DFT results

[r2SCAN meta-GGA] BaAs2P (C2/m, #12): calculated density = 4.85 g/cm³, decomposition energy (negative if stable) = 10 meV atom⁻¹, cohesive energy per atom = 3.58 eV atom⁻¹
[r2SCAN meta-GGA] L10 AgAu: calculated density = 14.58 g/cm³, decomposition energy (negative if stable) = -6 meV atom⁻¹, cohesive energy per atom = 3.22 eV atom⁻¹, DOS at E_F = 0.26 per eV per atom
[DFT (PBEsol)] rock-salt titanium mononitride (Fm-3m, #225): calculated density = 5.53 g/cm³, decomposition energy (negative if stable) = -76 meV atom⁻¹, DOS at E_F = 0.40 per eV per atom [measured: density = 5.4 g/cm³ (face-centred cubic, 298 K)]
[r2SCAN meta-GGA] TaNi2Al5 (I4/mmm): calculated density = 6.55 g/cm³, decomposition energy (negative if stable) = 48 meV atom⁻¹, cohesive energy per atom = 4.90 eV atom⁻¹, DOS at E_F = 0.29 per eV per atom